DFT results

Calculations on Ru(C2H5)Cp(CO)2 adsorbed on Ru(10-15) precovered with 5.9 O per nm² (1.69 nm² cell) with r2SCAN+rVV10//rev-vdW-DF2 (remark: the same calculation in rev-vdW-DF2 missed its lab check on clean surfaces; the layer rearranges into a higher form than its reference, and a lower one may exist; the search may have missed a lower arrangement of the layer) yield an E_ads (negative if bound) of -2.99 eV and an adsorption energy difference from the bare surface (positive if weaker) of 1.02 eV.

With r2SCAN, we obtain for polar orthorhombic (Pca21) ZrO2 with Sm on 12.5% of the cation sites and compensating vacancies on 3.12% of the O sites (cell and ions relaxed to zero stress, single Zr28Sm4O62 SQS cell) (remark: a more distorted form of the stress-free polar phase is lower) an average low-frequency dielectric constant at constant strain of 27.7, a static k value along the long a-axis at fixed strain of 21.6, a constant-strain static dielectric constant, b-axis component of 27.7 and a static dielectric constant along the polar c axis at fixed strain of 33.9.

With r2SCAN + Boltzmann transport with a constant mean free path, we obtain for the Lu-Ni-Al compound LuNiAl2 (Cmcm, #63) (DFT-r2SCAN optimised structure, a0 < c0 < b0) (remark: this method missed its lab check; a component's sign depends on the scattering that is assumed; so anisotropic that a polycrystal's value can lie far from the mean) an ordinary Hall effect (OHE) coefficient in a weak a-axis magnetic field at 295 K (negative for electrons) of 1.50 ×10⁻¹⁰ m³/C, an ordinary Hall coefficient for B ∥ b and ωcτ ≪ 1 at 295 K (RH < 0 for electrons) of 4.33 ×10⁻¹⁰ m³/C, a 295 K low-field ordinary Hall coefficient (B along c, electrons negative, holes positive) of 2.51 ×10⁻¹⁰ m³/C and an ordinary Hall coefficient R0 in the weak-field limit at 295 K, averaged over directions (negative for electron-like carriers) of 2.78 ×10⁻¹⁰ m³/C.

Calculations on an O atom (bonded to 1 In and 2 Ga at 1.85 to 2.16 Å) in a-InGaZnO (In:Ga:Zn = 3:2:1) (defect-free, melt-quenched sample 2) with HSE06 on r2SCAN geometries (remark: such values missed their lab check; a learned potential made the glass) yield a ¹⁷O quadrupolar coupling constant C_Q of -4.84 MHz.

Calculations on AlH2(CH2CHCH2) on Al/Co-terminated CoAl(110) with rev-vdW-DF2 (remark: this method missed its lab check; some starts fell apart, so it may be short-lived) yield an E_ads (negative if bound) of -3.58 eV and a ΔEf (vs. Al(s), CH4(g), H2(g)) of 0.52 eV.

Calculations on a Cl atom (bonded to Si of the surface) of reacted MoO2Cl2 (split into ClMoO2 (on Ge and Si) and Cl (on Si)) on Si0.5Ge0.5(100)-p(2×2) (clean, asymmetric-dimer model) (0.82 nm⁻² coverage) with r2SCAN ΔSCF on r2SCAN+rVV10 geometries (remark: not checked against measurements; one random arrangement of the alloy; other products may be lower) yield a Cl 2p3/2 core-level shift with respect to Mo-bound Cl in gaseous MoO2Cl2 of -2.96 eV, an initial-state contribution to the Cl 2p3/2 core-level shift relative to Cl bonded to Mo in gas-phase MoO2Cl2 of -1.12 eV and a final-state contribution to the Cl 2p3/2 core-level shift relative to Cl bonded to Mo in gas-phase MoO2Cl2 of -1.84 eV.

With LAK on r2SCAN geometries, we obtain for Si (Fd-3m) with Bi on 0.781% of the Si sites (3.9×10²⁰ cm⁻³) (periodic array of neutral dopants, at the undoped r2SCAN lattice, no spin-orbit coupling) (remark: the same calculation in HSE06 missed its lab check) a Fermi level position with respect to the valence band edge (EF − Ev) of 1.245 eV, an electron optical mass of 0.347 mₑ and a bare free-carrier plasmon energy of 1.24 eV.

Calculations on the fifth intermediate in the aqueous cleavage of the Si-N bond of Si(NH2)2F-NHSiH3 (a cluster model of silicon nitride) by water (helped by NH4⁺) (3 further explicit waters, etchant at 1 mol/L, associative path; at this point: adduct) with ωB97M-V/SMD//B3LYP-D4 yield a bond order (Wiberg) of the Si–N linkage to the departing fragment of 0.61, a partial charge on the central Si from IAO population analysis of 1.80 e and a q_IAO(leaving N) of -1.17 e.